Simulation summary

When IrP2O5 in P-1, no. 2 is calculated with DFT (r2SCAN), the net spin moment is 0.00 μB per atom. We ran DFT (r2SCAN) on the Ti-Nb-Mn compound Ti3Nb2Mn5 in I4/m, no. 87 and found that its net spin moment is 0.20 μB per atom. We ran DFT (r2SCAN) on BaVC (barium vanadium carbide) in P2/c, no. 13 (remark: the magnetic order is undecided) and found that its net spin moment is 0.01 μB per atom. When GeW2O7 in Pnma, no. 62 is calculated with r²SCAN+U+rVV10, the net spin moment is 0.00 μB per atom. When the Ni-Cu-Sn compound NiCu6Sn in Pmma, no. 51 is calculated with DFT (r2SCAN), the net spin moment is 0.00 μB per atom. When YSiO2N in Pnma, no. 62 is calculated with DFT (r2SCAN), the net spin moment is 0.00 μB per atom. When ScGa5As (scandium gallium arsenide) in P-1, no. 2 is calculated with DFT (r2SCAN), the net spin moment is 0.00 μB per atom. We ran DFT (r2SCAN) on Sc3TiO2N2 in R-3m, no. 166 and found that its net spin moment is 0.00 μB per atom. We ran r²SCAN+rVV10 on BiSi2O4 in R-3m and found that its net spin moment is 0.00 μB per atom. We ran DFT (r2SCAN) on Sr2Nb2O5 (strontium niobium oxide) in Cmcm, no. 63 and found that its net spin moment is 0.00 μB per atom. We ran DFT (r2SCAN) on Y3B2 (yttrium boride) in Pmma, no. 51 (remark: the magnetic order is undecided) and found that its net spin moment is 0.27 μB per atom. When Y2BeAl2O7 (yttrium beryllium aluminum oxide) in P-42_1m, no. 113 is calculated with DFT (r2SCAN), the net spin moment is 0.00 μB per atom. When Rh2SbTe6 in Pbca, no. 61 is calculated with r²SCAN+rVV10, the net spin moment is 0.00 μB per atom. When Hf3GeC2 in Cmcm is calculated with DFT (r2SCAN), the net spin moment is 0.00 μB per atom. When GaNbO3 in Fd-3m is calculated with DFT (r2SCAN), the net spin moment is 0.00 μB per atom. We ran DFT (r2SCAN) on SrCa2C3O in Pnma, no. 62 and found that its net spin moment is 0.00 μB per atom. When WMo2N in Cmcm is calculated with DFT (r2SCAN), the net spin moment is 0.00 μB per atom. We ran DFT (r2SCAN) on Li5Fe4Co2As6 (lithium iron cobalt arsenide) in P4mm, no. 99 and found that its net spin moment is 0.00 μB per atom. We ran r²SCAN+rVV10 on NiTeO3 in R-3 and found that its net spin moment is 0.00 μB per atom. When Co4Si3 (cobalt silicide) in P2_1, no. 4 is calculated with DFT (r2SCAN) (remark: the magnetic order is undecided), the net spin moment is 0.28 μB per atom. When SbO2 in Pna2_1, no. 33 is calculated with DFT (r2SCAN), the net spin moment is 0.00 μB per atom. When CuAu-ordered Ga2SbAs in P-4m2 is calculated with r²SCAN+rVV10, the net spin moment is 0.00 μB per atom. When Au2HfO5 in Pmn21 is calculated with DFT (r2SCAN), the net spin moment is 0.00 μB per atom. We ran r²SCAN+U on Cu6HfO8 (copper hafnium oxide) in Fm-3m, no. 225 and found that its net spin moment is 0.00 μB per atom.